Formula	Space group	Functional	Result	observed
orthorhombic CuGeTa4Te4	Ibam	DFT-PBE	density ρ 8.65 g/cm³; decomposition energy ΔEd (compound minus competing phases) 70 meV per atom; cohesive energy (E_coh) 5.20 eV atom⁻¹; density of states at the Fermi level 0.21 per eV per atom	-
monoclinic Ba2SrNb2O8	P21	DFT (r2SCAN)	density ρ 5.14 g/cm³; cohesive energy (E_coh) 6.34 eV atom⁻¹	-
monoclinic V3Tc2F15	Cc	r²SCAN+U	density ρ 4.00 g/cm³	-
monoclinic AgSnF8	P2/c	DFT (r2SCAN)	density ρ 4.51 g/cm³; cohesive energy (E_coh) 3.04 eV atom⁻¹	-
rhombohedral RbSmSe2	R-3m	DFT-PBE	density ρ 5.04 g/cm³; decomposition energy ΔEd (compound minus competing phases) -157 meV per atom	-
orthorhombic BaHgSn	Pnma	DFT (r2SCAN)	density ρ 7.97 g/cm³; decomposition energy ΔEd (compound minus competing phases) 24 meV per atom; cohesive energy (E_coh) 2.60 eV atom⁻¹; density of states at the Fermi level 0.17 per eV per atom	-
tetragonal lithium orthothiosilicate (Li4SiS4)	P42/nmc	DFT (r2SCAN)	density ρ 1.76 g/cm³; decomposition energy ΔEd (compound minus competing phases) -36 meV per atom; cohesive energy (E_coh) 3.88 eV atom⁻¹	Li4SiS4 (orthorhombic, Pnma): density = 1.864 g/cm³ (calculated from X-ray cell)
rhombohedral NaLaSe2	R-3m	DFT (r2SCAN)	density ρ 4.64 g/cm³; cohesive energy (E_coh) 4.54 eV atom⁻¹	-
orthorhombic YZr3Si4	Pmma	DFT (r2SCAN)	density ρ 5.31 g/cm³; decomposition energy ΔEd (compound minus competing phases) 36 meV per atom; cohesive energy (E_coh) 5.91 eV atom⁻¹; density of states at the Fermi level 0.42 per eV per atom	-
LiPdAlF6	P-31c	DFT (r2SCAN)	density ρ 4.32 g/cm³; decomposition energy ΔEd (compound minus competing phases) -1 meV per atom; cohesive energy (E_coh) 4.52 eV atom⁻¹	-
orthorhombic LaNdFe2O6	Pmc21	r²SCAN+U	density ρ 6.74 g/cm³; decomposition energy ΔEd (compound minus competing phases) 1 meV per atom	-
trigonal SrMgMnBi2	P-3m1	DFT (r2SCAN)	density ρ 6.24 g/cm³; decomposition energy ΔEd (compound minus competing phases) 9 meV per atom; cohesive energy (E_coh) 2.87 eV atom⁻¹	-
rhombohedral TlLaO3	R-3	DFT (r2SCAN)	density ρ 8.14 g/cm³; cohesive energy (E_coh) 5.07 eV atom⁻¹	-
orthorhombic Ti2O3F	Amm2	DFT (r2SCAN)	density ρ 4.13 g/cm³; cohesive energy (E_coh) 6.48 eV atom⁻¹; density of states at the Fermi level 0.498 per eV per atom	Ti2O3F (rutile, P42/mnm): density = 4.26 g/cm³ (X-ray density, X-ray cell)
4H-carborundum	-	DFT (r2SCAN)	density ρ 3.22 g/cm³; decomposition energy ΔEd (compound minus competing phases) -299 meV per atom; cohesive energy (E_coh) 6.44 eV atom⁻¹	density = 3.22 g/cm³ (4H, 298 K, from lattice parameters); SiC (phase not stated): cohesive energy = 1227 kJ/mol (0 K)
orthorhombic RbBiFe2O5	Pbcn	r²SCAN+rVV10	density ρ 5.92 g/cm³; decomposition energy ΔEd (compound minus competing phases) -8 meV per atom; cohesive energy (E_coh) 4.73 eV atom⁻¹	-